W (Im-3m), ordered alloy formed by replacing 1 out of every 16 W atoms with Ni, W$_{15}$Ni (Pm-3m), neutral cell | r2SCAN (remark: good to about 1 Å³) | volume change per Ni atom (from the pure host) -4.0 Å³